SrCaSb (I4/mmm, no. 139), at 6 GPa / DFT-PBEsol (remark: without LO-TO splitting) / highest phonon wavenumber at q = 0 (without LO–TO splitting): 238 cm⁻¹